- RbTlO in C2/m: r2SCAN+rVV10 electron density of states mass 0.65 m_e, effective density of conduction states at 300 K 1.3e+19 per cm³, distance to the next conduction band 1.32 eV, hole mass 1.7 m_e, hole density of states mass 3.5 m_e, effective density of valence states at 300 K 1.6e+20 per cm³
- Dy1 Ni2 P2 in I4/mmm: DFT-r2SCAN mean Bader basin volume (Dy) 14.8 Å³, mean Bader basin volume (Ni) 11.3 Å³, mean Bader basin volume (P) 15.9 Å³
- RhPt6Au in P4/mmm: DFT-r2SCAN interband ε2 (3 eV) 12, interband ε2 (5 eV) 4.6
- Mg2 Pt1 Si2 in P4/mbm: DFT-r2SCAN absorption of a small sphere in water (400 to 700 nm) 16 μm²/μm³, absorption of a small sphere in water (700 to 1350 nm) 4.1 μm²/μm³